Computed values

Calculations on the gas-phase dissociative ionization e⁻ + ZrEtCl2 → ZrCl2 + C2H5⁺ + 2 e⁻ with PBE0-D3(BJ)//ωB97X-D3(BJ) (remark: not checked against measurements) yield a thermodynamic threshold (T = 0 K) of 11.10 eV.